Computed values

* Ni₃O₄Pb (P4/nmm): r2SCAN+U largest atomic moment 1.64 μB, magnetisation 0.00 T, lead of parallel spins over the best other order -97 meV per magnetic atom
* Y11GeW12O48 (P1): r2SCAN+U (remark: the magnetic order is undecided) largest atomic moment 0.81 μB, magnetisation 0.01 T, lead of parallel spins over the best other order -1 meV per magnetic atom
* copper germanate (CuGeO₃) (R3̄): r2SCAN+U largest atomic moment 0.70 μB, magnetisation 0.00 T, lead of parallel spins over the best other order -32 meV per magnetic atom
* CoFe₃Sc₄ (P4/nmm): r2SCAN largest atomic moment 2.74 μB, magnetisation 0.46 T, size of the spin polarisation at Fermi level 26 %, lead of parallel spins over the best other order 22 meV per magnetic atom
* AgGdHg₂₂Mg₈Te₃₂ (P4̄2m): r2SCAN+rVV10 (remark: the magnetic order is undecided) largest atomic moment 7.06 μB, magnetisation 0.04 T, lead of parallel spins over the best other order 0.0 meV per magnetic atom
* O₂Tl (I4/mmm): r2SCAN largest atomic moment 0.55 μB, size of the spin polarisation at Fermi level 0.00 %
* Ba₄Cu₃O₆Se (Im3̄m): r2SCAN+U largest atomic moment 0.53 μB, magnetisation 0.00 T, lead of parallel spins over the best other order -140 meV per magnetic atom
* AlHf₂MnNb₅O₂₄Sc₃ (P1̄): r2SCAN (remark: the magnetic order is undecided) largest atomic moment 3.24 μB, magnetisation 0.11 T, lead of parallel spins over the best other order 0.0 meV per magnetic atom